clean (110) surface of molybdenum, reaction MoO2Cl2 → MoO2Cl* + Cl* at a full inhibitor layer of butyl(dimethylamino)dimethylsilane (bound by SiMe2(nBu)(NMe2) → SiC8H20N* + ½ H2; 2.0 per nm²), less one molecule per cell,, A = 1.54 nm², P = 10 Pa | transition-state theory on rev-vdW-DF2//r2SCAN+rVV10 (remark: not checked against measurements; an upper limit; with estimated vibrations) | common logarithm of the net per-site reaction rate in s⁻¹ at 250 °C, competition from other reactions ignored 4.2 | common logarithm of the net per-site reaction rate in s⁻¹ at 400 °C, competition from other reactions ignored 4.2 | common logarithm of the net per-site reaction rate in s⁻¹ at 550 °C, competition from other reactions ignored 4.1
wurtzite GaN (P63mc), vacancy of Ga next to interstitial H, in its lowest form at each charge | r2SCAN meta-GGA (remark: not checked against measurements) | lowest eigenvalue of the elastic dipole tensor in charge state -2, with the Fermi level at the VBM (positive for lattice expansion) -0.9 eV | intermediate principal double-force moment of the defect (elastic dipole, positive = expansive), charge -2, Fermi level at the top of the valence band 1.0 eV | largest principal value of the elastic dipole tensor in charge state -2 with the Fermi level at the VBM (positive for lattice expansion) 6.3 eV
magnesium-doped ZnO, hexagonal BN-like polymorph with planarity enforced, 25% cation-site doping, stress-free, Zn₃₆Mg₁₂O₄₈ SQS supercell, one configuration | DFT-LDA (remark: not checked against measurements) | energy referenced to the wurtzite polymorph 69.8 meV per formula unit
bare anatase TiO2(001), etch step CHF3(g) → CF2 (near the surface, with no covalent bond to it) + F (on 1 Ti) + H (on 1 O) (CHF3 breaking its C-F bond), 1.28 nm² cell | HSE06-D3(BJ)//r2SCAN+rVV10 (remark: not checked against measurements; a higher saddle may lie on the way; the saddle covers only a later part of the step) | activation energy Ea, referenced to the adsorbed state 0.71 eV | TS energy relative to separated reactants 0.16 eV | effective barrier, defined as the largest rise from any state to a later state 0.71 eV
carbon (C) (Fd3̄m, No. 227), Ir(C), defect charge +1, carrier-phonon scattering not included | PBEsol (partly with r2SCAN force constants) + T-matrix and Boltzmann transport (remark: the same calculation in r2SCAN missed its lab check on dopants that give free carriers; from a small supercell, whose images affect the defect strongly) | lattice thermal conductivity (LTC) with 1 × 10^17 defects/cm^3 at T = 300 K 2280 W/(m·K) | phonon thermal conductivity at 300 K and a defect density of 1 × 10¹⁸ cm⁻³ 2120 W/(m·K) | kL (300 K, defect conc. 1e19 cm⁻³) 1470 W/(m·K) | lattice heat conductivity for 1 × 10²⁰ defects per cubic centimetre at 300 K 478 W/(m·K)
H-decorated O vacancy near the interface of amorphous SiO₂ on amorphous InGaZnO₄ (interface model 2), at a depth of 0.4 Å in amorphous SiO₂ from interface 1 | HISS (remark: one site in one model; one charge is only metastable; includes a wider rearrangement of the stack; the same calculation in HSE06 missed its lab check) | ε(+1/0) − E_VBM, a-InGaZnO₄ 5.10 eV | ε(+1/-1) − E_VBM, a-InGaZnO₄ 4.18 eV
silicon (Si) (Fd3̄m, No. 227), decohesion at a (111) layer of tellurium atoms substituting for silicon, Te areal density 1.95 nm⁻², i.e. 1 per 4 in-plane primitive cells, uncharged cell, interlayer spacing 2.36 Å at the cut | PBEsol on rescaled r2SCAN geometries (remark: not checked against measurements; may depend on the slab's thickness; less certain, as the guest may lift the face's reconstruction) | relaxed ΔW_sep per Te atom (bulk-to-surface E_seg, negative if embrittling) -2.49 eV | relative change in relaxed cleavage energy compared with the pristine crystal -27.5 % | relaxed work of separation W_sep (both surfaces combined) 2.06 J/m²
Ir(EtCp)(cod) adsorbed on Si-terminated IrSi(011) (axes b < a < c), cod: 1,5-cyclooctadiene | rev-vdW-DF2 | ΔZPVE on adsorption 0.02 eV | q_Bader(ads) 0.33 e | ΔΦ upon adsorption (1 adsorbate per 1.57 nm²) -1.60 eV | highest harmonic wavenumber of the adsorbate 3147 cm^-1